[r2SCAN on HSE06 geometries] wurtzite gallium nitride, nitrogen–gallium divacancy, charge +3, spin 3/2, about Cs symmetry, nucleus: Ga with 4 N at 1.93 to 1.94 Å, 1.93 Å from the atom with the most spin (remark: a state with opposed spins is lower; the ground state is unsure; the isotropic part lacks core polarization; in a test radical the isotropic part was over 25% off the all-electron value): isotropic ⁶⁹Ga hyperfine coupling a = -40.1 MHz, axial ⁶⁹Ga hyperfine coupling b (A∥ = a + 2b) = -0.33 MHz